DFT results

When gaseous Nb(CH3CH(CH3)O)Cl4 is calculated with ωB97X-D3(BJ), the μ is 4.62 D. When gaseous MoH(NHSi(NH2)3)Cp2 is calculated with ωB97X-D3(BJ), the μ is 2.13 D. We ran ωB97M-V without VV10//ωB97X-D3(BJ) on gaseous YBr2(NH2) (name: amidodibromoyttrium) and found that its dipole moment μ is 2.64 D. When gaseous SiFCl (name: chlorofluorosilylene) is calculated with ωB97M-V without VV10//ωB97X-D3(BJ), the dipole moment μ is 1.21 D and the electronic contribution to the mean static polarizability is 6.47 Å^3. We ran ωB97M-V without VV10//ωB97X-D3(BJ) on gaseous MoCpBr (name: bromo(cyclopentadienyl)molybdenum) and found that its dipole moment μ is 3.53 D. We ran ωB97M-V without VV10//ωB97X-D3(BJ) on gaseous MoCl2(OEt) (name: dichloro(ethoxo)molybdenum) and found that its dipole moment μ is 3.36 D. When a single gas-phase pair of neutral Rb and Cd atoms (positive sign corresponds to δ+ on Cd, lowest electronic state obtained) is calculated with scalar-relativistic r2SCAN, the dipole moment μ at an interatomic distance of 2.2 Å is -7.54 D, the dipole moment μ at an interatomic distance of 2.4 Å is -7.61 D, the dipole moment μ at an interatomic distance of 2.6 Å is 0.54 D, the dipole moment μ at an interatomic distance of 2.8 Å is 0.05 D, the dipole moment μ at an interatomic distance of 3 Å is -0.41 D and the dipole moment μ at an interatomic distance of 3.25 Å is -0.91 D. We ran scalar-relativistic r2SCAN on a single gas-phase pair of neutral Sc and I atoms (positive sign corresponds to δ+ on I, lowest electronic state obtained) and found that its dipole moment μ at an interatomic distance of 1.2 Å is 0.21 D, its dipole moment μ at an interatomic distance of 1.3 Å is -0.14 D, its dipole moment μ at an interatomic distance of 1.4 Å is -0.60 D, its dipole moment μ at an interatomic distance of 1.5 Å is -1.80 D, its dipole moment μ at an interatomic distance of 1.6 Å is -2.67 D and its dipole moment μ at an interatomic distance of 1.8 Å is -1.96 D.